Task: estimate the DFT-PBEsol result for Ag2Al2Se3S (space group C2) (remark: doubtful: two programs disagree under PBEsol).
Answer: K0 57 GPa